crystal & system & theory & remark & minimum incident He ion energy to reach the recoil threshold [eV] & minimum incident Ne ion energy to reach the recoil threshold [eV] & minimum incident Ar ion energy to reach the recoil threshold [eV] & minimum incident Kr ion energy to reach the recoil threshold [eV] & minimum incident Xe ion energy to reach the recoil threshold [eV] & threshold electron energy for knock-on ejection [keV] \\
\hline
initially bare Cu(100), then modified (added Cl: 7.9 per nm²) & recoil ejection of Cu from the surface, kick along the outward normal to the Cu atom, which has 8 Cu-Cu and 2 Cu-Cl bonds to the surface and lies 1.66 Å below the highest atom, 1.01 nm² cell at 0 K & r²SCAN molecular dynamics & this method missed its lab check on differences between elements' cohesive energies; the fragment may still share charge with the slab where its flight was stopped; it passes close to another atom; from the kinematics of one elastic head-on hit from behind, so not a sputtering threshold & 27.7 & 8.43 & 6.51 & 6.29 & 7.02 & 155 \\